Computed values

ordered Hg$_{0.2}$Zn$_{0.8}$S$_{0.2}$Te$_{0.8}$ (100) [Imm2], film 8.5 angstroms in thickness by MACE-MPA-0 (machine-learned potential) → surface energy per unit area 0.2 J m-2
NbMo$_3$SSe$_7$ [P3m1], neutral molybdenum monovacancy (site 2 of 3), 36-atom supercell by GFN1-xTB (tight binding) (remark: doubtful: it relaxed to a cell whose proportions differ from the given one's by over 8%) → density of electronic states g(E) within roughly 0.4 eV on either side of the Fermi level 0.547 states/eV per atom
MnO$_2$ (110) [I4/m], film 6.9 angstroms in thickness by r²SCAN (remark: not the ground state) → surface energy per unit area 0.9 J m-2
O1-NiO$_2$ by r2SCAN+D3(BJ) → a 2.773 Å, lattice constant c 4.393 Å
TiNi$_2$Ga (110) [P4/mmm], film 8.5 angstroms in thickness by HSE (remark: doubtful: it includes the strain energy of another functional's geometry) → surface energy per unit area 1.4 J m-2
SrAuAs (110) [I4$_1$md], film 7.7 angstroms in thickness by LDA → ionization energy 4.0 eV
Sc$_6$FeRu$_8$Sn$_3$ [Cm], middle dopant pair by r2SCAN+rVV10 → density of electronic states g(E) within roughly 0.4 eV on either side of the Fermi level 0.565 states/eV per atom, DOS spin polarization near E$_F$ -7.86 %, total spin moment m$_s$ of the cell 4.781 Bohr magnetons, maximum site-projected spin moment 2.822 Bohr magnetons
Zr$_3$N$_2$ [Immm] by GGA-PBEsol (remark: without LO-TO splitting) → highest-frequency Γ mode without LO–TO splitting 534 cm^-1
Sr$_2$CaGa$_2$P$_4$ [P1] by GGA-PBEsol → average volume per atom 23 Å3/atom
Sc8Ta [I4/mmm], neutral Sc interstitial, 27-atom cell by HSE → density of electronic states g(E) within roughly 0.4 eV on either side of the Fermi level 0.872 states/eV per atom
SrScSn, (100)-oriented film, approximately 7 Å thick, indexed in the ordered unit cell, with Mn on the outermost Sc sites by rev-vdW-DF2 → net magnetic moment μ 0.9 Bohr magnetons per atom
K$_2$CuNbSe$_4$ (100) [Fddd], film 5.7 angstroms in thickness by r²SCAN → calculated electronic band gap 0.6 eV